First-principles data

crystal & symmetry & system & functional & remark & electron affinity (EA) [eV] \\
\hline
SrTa2O6 & - & (010) film, about 8 Å thick (on the ordered crystal's own axes), with Sb for the outermost Ta & LDA & - & 4.5 \\
PdN2O6 & - & neutral V_O defect (site 1 of 3) in a sheet, 36-atom cell & LDA & doubtful & 5.7 \\
Cd2HgTe3 & Imm2 & (100) surface, 9.2 Å film & HSE06 & - & 3.8 \\
CaTlBr3 & P2_1/m, #11 & sheet, 1 layer & r2SCAN+rVV10 & - & 2.4 \\